Q: What does DFT-PBEsol give for CsH in P63/mmc (remark: without LO-TO splitting)?
A: The highest-frequency Γ mode without LO–TO splitting is 725 cm-1.